1. Y6ZnTe3S2 (C2/m), Se on the S site, substituted fraction x = 1/6: MACE-MPA-0 (machine-learned potential) substitution energy 0.37 eV
2. Ta2W3C5 (Amm2), neutral Ta vacancy, vs. pure elements, 30 atoms/cell: PET-OMat-S (machine-learned potential) formation energy 6.03 eV
3. BeTlCl3 (C2/m), (110) surface, 20.4 Å film: DFT (PBEsol) ionization energy 6.87 eV
4. RhPt2Ni2Al5 (P4/mmm), (110) surface, 6.2 Å film: SOGGA density of states within about 0.2 eV of the Fermi level 0.448 states/eV per atom